Computed values

compound, space group, case, theory, remark, result
PtPd8, I4/mmm, "neutral Pd vacancy (next to 10 Pd and 2 Pt), 27-atom cell", TASK, -, density of states within about 0.4 eV of the Fermi energy 1.597 states/eV per atom
Mg2Ga, R32, -, HSE06, doubtful, density of states within about 0.4 eV of the Fermi energy 0.304 states/eV per atom
AuAgIn4, P4/mmm, -, HSE12, -, density of states within about 0.4 eV of the Fermi energy 0.280 states/eV per atom
MgRuSi4, Fmmm, "neutral Mg vacancy, 24-atom cell", WC, -, density of states within about 0.4 eV of the Fermi energy 0.234 states/eV per atom
TiRuAl5, P4/mmm, "neutral Ru-on-Al antisite (11-fold site), 28-atom cell", mBEEF, -, density of states within about 0.4 eV of the Fermi energy 0.453 states/eV per atom
beta-NbPt3, -, "Pt-site Mn (Mn(Pt)) (site 1 of 4), 4.17% Mn-doped", PBEsol, -, density of states within about 0.4 eV of the Fermi energy 0.539 states/eV per atom; spin polarisation of the electronic states near the Fermi level -7.81 %; total spin magnetic moment of the cell 3.217 μB; max. atomic spin moment ms 3.192 μB
ZrRhGa, Amm2, -, LAK, -, density of states within about 0.4 eV of the Fermi energy 0.606 states/eV per atom
Y2Ni3MnGe4, C222, -, r2SCAN, not the ground state, density of states within about 0.4 eV of the Fermi energy 0.454 states/eV per atom; spin polarisation of the electronic states near the Fermi level -1.33 %; max. atomic spin moment ms 3.707 μB
RuCu3Al4, P4/mmm, "neutral Cu vacancy (V(Cu)) (site 2 of 3), 32 atoms per supercell", r2SCAN+D3(BJ), -, density of states within about 0.4 eV of the Fermi energy 0.324 states/eV per atom
WC-type vanadium carbide, -, -, optB88-vdW, -, density of states within about 0.4 eV of the Fermi energy 0.773 states/eV per atom; spin polarisation of the electronic states near the Fermi level -1.50 %; max. atomic spin moment ms 0.540 μB
Hf3Co2Cu, P4/mmm, "Cu-site Pd (Pd(Cu)), substitution level 1/4", PBEsol, -, density of states within about 0.4 eV of the Fermi energy 0.909 states/eV per atom; spin polarisation of the electronic states near the Fermi level -2.50 %; total spin magnetic moment of the cell 2.552 μB; max. atomic spin moment ms 0.443 μB
Al8C3N4, R-3m, "Al-site As (As(Al)) (next to 1 N), substitution level 1/24", r2SCAN, -, density of states within about 0.4 eV of the Fermi energy 0.124 states/eV per atom
CaZn2Al2, P4/nmm, "Sn substituting for Zn (5-fold site), 5% Sn", PBEsol, -, density of states within about 0.4 eV of the Fermi energy 0.334 states/eV per atom
Ba9In4, P-1, -, BEEF-vdW, -, density of states within about 0.4 eV of the Fermi energy 1.198 states/eV per atom
PtAu3, Pmm2, -, vdW-DF-C09, -, density of states within about 0.4 eV of the Fermi energy 0.444 states/eV per atom
ScPd2Ni, P4/mmm, -, r2SCAN, -, density of states within about 0.4 eV of the Fermi energy 0.672 states/eV per atom; spin polarisation of the electronic states near the Fermi level -43.37 %; max. atomic spin moment ms 0.411 μB